Simulation summary

[LDA] MoBr3 in Pmmn: highest spin moment of any atom = 0.000 Bohr magnetons
[vdW-DF-C09] monoclinic sodium chromium fluoride Na2CrF4 in P21/c, no. 14, (010)-oriented surface, 4.7 Å film: highest spin moment of any atom = 3.707 Bohr magnetons
[HSE06] monoclinic potassium osmium bromide K2OsBr6 in C2/m, no. 12: highest spin moment of any atom = 1.478 Bohr magnetons
[PBEsol] tetragonal ytterbium iron germanide YbFe2Ge2 in I4/mmm, no. 139: highest spin moment of any atom = 1.141 Bohr magnetons
[LDA] cubic barium iron niobium oxide Ba2FeNbO6 in Fm-3m, no. 225 (remark: not the ground state; doubtful: the moment doesn't fit the electron count, so bands are partly filled on this k-mesh): highest spin moment of any atom = 3.773 Bohr magnetons
[HISS] orthorhombic titanium vanadium oxide TiVO4 in Pmma, no. 51, (100)-oriented surface, 5.7 Å film (remark: doubtful: the result may have an error that comes from the set-up or the analysis): highest spin moment of any atom = 0.912 Bohr magnetons
[r2SCAN+D3(BJ)] orthorhombic cadmium vanadium oxide CdVO3 in Pnma, no. 62, (100)-oriented surface, 21.4 Å film: highest spin moment of any atom = 0.786 Bohr magnetons
[r2SCAN+rVV10] BaOsF6 in R-3m, (11-20) surface, 7.5 Å film: highest spin moment of any atom = 1.176 Bohr magnetons